First-principles data

SOGGA gives tetragonal Sr2MnSnO6 (strontium manganese tin oxide) (space group I4/m, No. 87) (in the Sr2TiSnO6 lattice) a maximum spin magnetic moment on a single atom of 2.710 μ_B.

MS0 gives trigonal NbPt2SSe5 (space group P3m1, No. 156) an electronic density of states near the Fermi level (within about 0.2 eV) of 0.261 states/eV per atom.